W_3 on NH-terminated TiN(111), NH filling every site of the next N layer, adsorbed without reacting with the surface
functional: RPBE
remark: the same calculation in r2SCAN+rVV10 missed its lab check; rests on an intact structure that is metastable against reacting with the surface; an idealized termination
energy of the heaped or upright form less the flat-lying form: -3.12 eV

5-atom Ti cluster on the bare α-Al$_{2}$O$_{3}$(0001) surface, adsorbed without reacting with the surface
functional: rev-vdW-DF2
remark: the same calculation in r2SCAN+rVV10 missed its lab check; a much lower form may have been missed
energy of the heaped or upright form less the flat-lying form: 1.02 eV

a 3-atom Ni cluster on α-cristobalite SiO2(101) with 4.9 F per nm², unreacted with the surface
functional: GGA-PBEsol
remark: the same calculation in r2SCAN+rVV10 missed its lab check; an atom lies within the surface; rests on an intact structure that is metastable against reacting with the surface
energy of the heaped or upright form less the flat-lying form: -0.12 eV